Computed values

formula	symmetry	system	method	remark	result	experiment
BeHgO2	P1	-	r2SCAN+rVV10	-	volume 12.2 Å³/atom	-
MoGa2BaS6	Pc	-	r²SCAN	-	formation energy -1.23 eV/atom	-
ZrTaV2Se6	P-1	-	r2SCAN+rVV10	-	formation energy -1.16 eV/atom	-
CuZnNiO3	Cm	-	r2SCAN+U	the magnetic order is undecided	net magnetic moment 0.17 μB/atom	-
hexagonal GeO2	-	-	r2SCAN+U+rVV10	-	formation energy -1.84 eV/atom	formation enthalpy -131.7 kcal/mol (quartz type)
La2TcC2	Pnma	-	r²SCAN	-	bulk modulus 91 GPa	-
ErH2(BH4)	P-1	-	HSE06+D3	-	density 4.86 g/cm³	-
Al3RuFe2	P4/mmm	double counting: fixed, bands: r2scan, kelvin: 600	r2SCAN+DMFT at 600 K with a fixed double counting	-	magnetic ions' share of the states at the poorer edge of the gap by DMFT, taken as 0 if there is no gap or a wide band sets it 0.00 %	-
W2Cr2O9	Pmmn	-	r²SCAN	-	density 5.80 g/cm³; energy above competing phases 163 meV/atom; cohesive energy 5.94 eV/atom	-
Nb15Fe16Sb16	P-42m	-	r²SCAN	-	formation energy -0.20 eV/atom	-
CsBI4(1 1 0) surface	Pnma	-	r²SCAN	-	surface energy 0.08 J/m2	-
NaInSe2	R-3m	-	HSE	-	calculated least direct gap 2.12 eV; calculated band gap with spin-orbit coupling 1.78 eV	-